Simulation summary

SCAN run on Ga5P2As2Sb (I-4m2) finished: mean electron effective mass = 0.06 electron masses
rev-vdW-DF2 run on tetragonal BaTiO3 (P4mm) finished: mean electron effective mass = 0.62 electron masses [measured: electron mass = 6.5 m_e (n-type)]
PBE+D3(BJ) run on Tl2Al2SSe3 (#156), -1.6% [1-100] uniaxial strain finished: mean electron effective mass = 0.11 electron masses
r²SCAN run on K4Cl3Br (#166), (0001) in-plane biaxial strain of +1% finished: mean electron effective mass = 0.43 electron masses
DFT-LDA run on ScCl3 (R-3), +4.5% biaxial strain in the (0001) plane (remark: doubtful) finished: mean electron effective mass = 5.70 electron masses
GGA-PBEsol run on langasite-type Ba3Ga3Si2NbO14 finished: mean electron effective mass = 0.90 electron masses
r²SCAN run on Na2VF6 (C2/m) (remark: doubtful) finished: mean electron effective mass = 7.57 electron masses
vdW-DF-C09 run on 21R-silicon carbide finished: mean electron effective mass = 0.51 electron masses [measured: SiC (alpha, wurtzite, P63mc): electron mass = 0.6 m_e (300 K)]
DFT-LDA run on Sr2MgWO6 (I4/m) finished: mean electron effective mass = 1.11 electron masses
GGA-PBE run on SrYZnTaO6 (#216) finished: mean electron effective mass = 0.78 electron masses
GGA-PBEsol run on BaPbSn2O6 (barium lead tin oxide) (#107) finished: mean electron effective mass = 0.21 electron masses
rev-vdW-DF2 run on Ge2SSe (#38) finished: mean electron effective mass = 0.25 electron masses